First-principles data

[r²SCAN+rVV10] Sr5Sn2P6 (Pbam), (110) facet, top layer Sr, then P, Sr and SnP2: outer atoms move out from slab middle (Sr) = -0.29 Å
[r2SCAN meta-GGA] Sr2CrN3 (P-1), (110) surface, ending in Sr over 2 N (remark: The ionisation energy lies outside the usual range, so it may be wrong): calculated gap at face = 0.42 eV